Computed values

## graphite (carbon) in P6_3/mmc, Co on a lattice site (Co_C) (site 1 of 2), 6.25% Co
rev-vdW-DF2 results
cell length a: 2.539 angstrom
average bond length at the dopant site (3 nearest neighbors): 1.654 angstrom
relative change in mean atomic volume: 7.229 %

## Mg3Sn5O8 in P4mm, Ge at the Sn position (Ge_Sn) (site 1 of 4), 1 in 10
r²SCAN+rVV10 results
cell length a: 5.439 angstrom
lattice constant c: 8.895 angstrom
average bond length at the dopant site (4 nearest neighbors): 2.089 angstrom
relative change in mean atomic volume: -0.728 %

## Zr2VPt in P4/mmm
DFT-r2SCAN results
cell length a: 3.326 angstrom
lattice constant c: 6.575 angstrom

## barium disilicide in P6/mmm, Au at the Si position (Au_Si), 6.25% Au
DFT-r2SCAN results
cell length a: 4.172 angstrom
lattice constant c: 5.079 angstrom
average bond length at the dopant site (3 nearest neighbors): 2.421 angstrom
relative change in mean atomic volume: 1.730 %